Simulation summary

At the ωB97M-V/SMD//B3LYP-D4 level, the aqueous cleavage of the Si-O bond of SiF2-O in the ring SiF2O(SiH2O)4 (a cluster model of SiO2) by water (helped by H3PO4) (3 further explicit waters, etchant at 1 mol/L, associative path) (remark: this method missed its lab check) shows a Gibbs free energy of association of the separated reactants into the reactant complex at 25 °C of 24.0 kJ mol⁻¹, an activation free energy ΔG‡ from the isolated reactants to TS1 at 25 °C (H transfer with formation of the Si-O bond) of 54.3 kJ mol⁻¹, a free energy of intermediate 1 (adduct) at 25 °C with respect to the separated reactants of 45.3 kJ mol⁻¹, a relative Gibbs energy of the adduct INT2 (25 °C, separated reactants as zero) of 46.2 kJ mol⁻¹, a ΔG‡ for Si-O bond cleavage via TS3 measured from the separated reactants at 25 °C of 60.2 kJ mol⁻¹ and a Gibbs free energy of the product complex relative to the separated reactants at 25 °C of 23.0 kJ mol⁻¹.
At the r2SCAN+rVV10 level, bare Al(100) following chlorine adsorption, 9.4 × 10¹⁴ cm⁻² Cl added (1.27 nm² cell) (remark: a rebuilt layer, which a real surface needn't reach; from a provisional projection) shows a mean Cl-Al ICOHP for added chlorine bonded to 1 Al of -7.27 eV and a ⟨ICOBI⟩(Cl–Al), added Cl, CN_Al = 1 of 0.93.